Simulation summary

With rev-vdW-DF2, we obtain for an antiparallel vdW heterojunction of 1L MgBr2 on 1L SnSe2 during interlayer slip from AbC-AcB to AbC-BaC (sites lettered from the bottom, anions in capitals, strained to a common lattice) (remark: not checked against measurements) a lattice constant of 3.836 Å, an electrostatic potential step change (top − bottom, in vacuum) of -13.1 mV and a switchable 2D polarization (half the absolute change in out-of-plane dipole moment per unit area) of 0.058 pC/m. With optB86b-vdW, we obtain for a bilayer of H-WSeTe (Se-W-Te from the bottom) sliding from AbA BcB to AbA CaC stacking (sites lettered from the bottom, anions in capitals) (remark: not checked against measurements) a lattice parameter fixed to that of the isolated monolayer of 3.410 Å, an electrostatic potential step change (top − bottom, in vacuum) of 104.4 mV and a switchable 2D polarization (half the absolute change in out-of-plane dipole moment per unit area) of 0.462 pC/m. Calculations on an antiparallel bilayer of CdI2-type ZnCl2 on GaS sliding from AbbA BaC to AbbA CbA stacking (sites lettered from the bottom, anions in capitals, strained to a common lattice) with rev-vdW-DF2 (remark: not checked against measurements) yield a lattice constant of 3.582 Å, an electrostatic potential step change (top − bottom, in vacuum) of 12.6 mV, a switchable 2D polarization (half the absolute change in out-of-plane dipole moment per unit area) of 0.056 pC/m and a peak interlayer shear stress (out of AbbA CbA stacking) of 248 MPa. With rev-vdW-DF2, we obtain for a bilayer of GaSe-type Ga2SSe (S-Ga-Ga-Se from the bottom) on SnS2 sliding from AbC AbbA to AbC BccB stacking (sites lettered from the bottom, anions in capitals, strained to a common lattice) (remark: not checked against measurements) a lattice constant of 3.685 Å, an electrostatic potential step change (top − bottom, in vacuum) of 4.3 mV and a switchable 2D polarization (half the absolute change in out-of-plane dipole moment per unit area) of 0.019 pC/m. Calculations on parallel bilayer GaS sliding from the AbbA BccB to the AbbA CaaC configuration (under a vertical pressure of 2 GPa, sites lettered from the bottom, anions in capitals) with r2SCAN+rVV10 (remark: not checked against measurements) yield a lattice parameter fixed to that of the isolated monolayer of 3.576 Å, an electrostatic potential step change (top − bottom, in vacuum) of 40.9 mV, a switchable 2D polarization (half the absolute change in out-of-plane dipole moment per unit area) of 0.181 pC/m, an activation energy for interlayer sliding of 27.81 meV per unit cell, an interlayer slip barrier per unit interface area of 2.511 meV Å⁻² and a 2D elastic tensor component C11 of one layer of 97.3 N/m. With DFT (LDA), we obtain for MoSSe bilayer undergoing AbA BcB → AbA CaC interlayer sliding, layers S-Mo-Se (lower) and Se-Mo-S (upper) counted from the bottom (at +4% biaxial strain, sites lettered from the bottom, anions in capitals) (remark: not checked against measurements) a lattice constant set equal to that of the correspondingly strained monolayer of 3.309 Å, an electrostatic potential step change (top − bottom, in vacuum) of 143.6 mV, a switchable 2D polarization (half the absolute change in out-of-plane dipole moment per unit area) of 0.636 pC/m, an activation energy for interlayer sliding of 22.20 meV per unit cell, an interlayer slip barrier per unit interface area of 2.341 meV Å⁻² and an interlayer shear strength of 629 MPa. Calculations on parallel-stacked bilayer MgCl2 sliding from AbC AbC to AbC BcA (sites lettered from the bottom, anions in capitals) with r2SCAN+rVV10 yield a lattice parameter fixed to that of the isolated monolayer of 3.613 Å. With r2SCAN+rVV10, we obtain for a bilayer of GaSe-type Ga2SSe (S-Ga-Ga-Se from the bottom) on HfS2 sliding from AbC AbbA to AbC BccB stacking (sites lettered from the bottom, anions in capitals, strained to a common lattice) (remark: not checked against measurements) a lattice constant of 3.646 Å, a biaxial strain in the HfS2 layer of 0.52 %, a biaxial strain of the GaSe-type Ga2SSe (S-Ga-Ga-Se from the bottom) layer of -0.50 %, a magnitude of the electrostatic potential step across a lone GaSe-type Ga2SSe layer on this lattice of 0.215 V, an electrostatic potential step change (top − bottom, in vacuum) of -7.5 mV and a switchable 2D polarization (half the absolute change in out-of-plane dipole moment per unit area) of 0.033 pC/m. With optB86b-vdW, we obtain for a bilayer of BiTeBr (Br-Bi-Te from the bottom) on BiTeBr (Te-Bi-Br from the bottom) sliding from AbC AcB to AbC BaC stacking (sites lettered from the bottom, anions in capitals) (remark: not checked against measurements) a lattice parameter fixed to that of the isolated monolayer of 4.265 Å, an electrostatic potential step change (top − bottom, in vacuum) of 17.3 mV, a switchable 2D polarization (half the absolute change in out-of-plane dipole moment per unit area) of 0.077 pC/m, a 2D elastic tensor component C11 of one layer of 29.7 N/m and a 2D elastic tensor component C12 of one layer of 8.0 N/m. Calculations on a bilayer of GaSe-type Ga2SSe (Se-Ga-Ga-S from the bottom) on PtSe2 sliding from AbC AccA to AbC BaaB stacking (sites lettered from the bottom, anions in capitals, strained to a common lattice) with optB86b-vdW (remark: not checked against measurements) yield a lattice constant of 3.696 Å, an electrostatic potential step change (top − bottom, in vacuum) of -117.5 mV and a switchable 2D polarization (half the absolute change in out-of-plane dipole moment per unit area) of 0.520 pC/m. With DFT (LDA), we obtain for parallel bilayer GaS (lower)/MgCl2 (upper) under interlayer sliding (initial stacking AbbA BcA, final stacking AbbA CaB) (sites lettered from the bottom, anions in capitals, strained to a common lattice) (remark: not checked against measurements) a lattice constant of 3.541 Å, an electrostatic potential step change (top − bottom, in vacuum) of 0.9 mV, a switchable 2D polarization (half the absolute change in out-of-plane dipole moment per unit area) of 0.004 pC/m, an energy barrier for interlayer sliding away from AbbA BcA stacking of 10.12 meV per unit cell, a sliding barrier per area (out of AbbA BcA stacking) of 0.932 meV/Å² and a sliding barrier relative to AbbA CaB stacking of 9.33 meV per unit cell. Calculations on a bilayer of α-In2Se3-type In2Te3 (fourfold side down) sliding from AbBcA BaAcB to AbBcA CbBaC stacking (sites lettered from the bottom, anions in capitals) with DFT (LDA) (remark: not checked against measurements; a layer's own planes slip at some shifts, so it may keep its form only by symmetry) yield a lattice parameter fixed to that of the isolated monolayer of 4.264 Å.